compound; system; theory; remark; quadrupole coupling C_Q of ¹⁷O [MHz]
amorphous InGaZnO4 quenched at 270 K/ps; "O atom (bonded to 2 In, 1 Ga and 1 Zn; 3.66 Å from the defect) at interstitial H (charge -1; as a hydroxyl; nearest metals Ga at 2.5 Å, Ga at 2.6 Å, Zn at 2.6 Å, Ga at 2.8 Å and Zn at 2.9 Å)"; LAK on r2SCAN geometries; "such values missed their lab check; a learned potential made the glass; it may ionize in a larger cell; metals trap two of the electrons, and in HSE06 such forms are almost never as stable as charge +1"; -1.98